interstitial nitrogen beneath the stepped Ir(211) surface (the most weakly bound atom of an adsorbed layer of 5.5 N atoms/nm² (4 per cell), with the others left on the surface, most stable site 2.15 to 4.3 Å deep) was studied in BEEF-vdW on rescaled rev-vdW-DF2 geometries (remark: the same calculation in rev-vdW-DF2 missed its lab check on pure metals; reference state: metastable, as a structure with two adatoms bonded lies lower), where its energy referenced to nitrogen adsorbed on the surface equals 2.57 eV.
a subsurface N interstitial in CoSi(100) (Co/Si termination) (the most weakly bound atom of an adsorbed layer of 5.1 N atoms/nm² (4 per cell), with the others left on the surface, most stable site up to 2.15 Å deep) was studied in rev-vdW-DF2 (remark: this method missed its lab check on pure metals; magnetic, but relaxed without spin; reference state: metastable, as a structure with two adatoms bonded lies lower), where its energy referenced to nitrogen adsorbed on the surface equals 0.24 eV.